Computed values

Aluminum on the zinc site in BeZnSe2 [I-42d] (1 of 8 replaced) was studied in PBE (remark: doubtful: the moment doesn't fit the electron count, so bands are partly filled on this k-mesh), where its total spin moment per cell equals 0.523 Bohr magnetons and its largest on-site spin moment equals 0.091 Bohr magnetons.
A neutral calcium vacancy defect in CaMg4O5 [R-3m] (40-site supercell) was studied in r²SCAN, where its total spin moment per cell equals 1.998 Bohr magnetons and its largest on-site spin moment equals 0.222 Bohr magnetons.
Within rev-vdW-DF2, antimony on the germanium site in CdGe2I6 [P-3m1] (1 of 8 replaced) (remark: doubtful: the moment doesn't fit the electron count, so bands are partly filled on this k-mesh) is found to have a total spin moment per cell of 0.697 Bohr magnetons and a largest on-site spin moment of 0.183 Bohr magnetons.
A neutral zinc vacancy defect in MgCd2ZnO4 [P3m1] (32-site supercell) was studied in LDA, where its total spin moment per cell equals 0.000 Bohr magnetons and its largest on-site spin moment equals 0.000 Bohr magnetons.
Gallium on the silicon site in olivine-type Mn2SiS4 [Pnma] (1 of 4 replaced) was studied in PBEsol (remark: not the ground state; doubtful: the moment doesn't fit the electron count, so bands are partly filled on this k-mesh), where its total spin moment per cell equals 38.81 Bohr magnetons and its largest on-site spin moment equals 4.293 Bohr magnetons.
Within PBE, aluminum on the silicon site in beta-silicon nitride (1 of 12 replaced) (remark: doubtful) is found to have a total spin moment per cell of 0.373 Bohr magnetons and a largest on-site spin moment of 0.187 Bohr magnetons.
F substituting for O (site 1 of 2) in Li2BeSiO4 [C2221] (6.25% F) was studied in PBEsol, where its total spin moment per cell equals 1 Bohr magnetons and its largest on-site spin moment equals 0.092 Bohr magnetons.
Within PBE, a neutral nitrogen vacancy defect (next to 2 Ge and 1 Si) in ordered Ge2.5Si0.5N4 [I-4] (28-site supercell) (remark: doubtful: the moment doesn't fit the electron count, so bands are partly filled on this k-mesh) is found to have a total spin moment per cell of 0.811 Bohr magnetons and a largest on-site spin moment of 0.230 Bohr magnetons.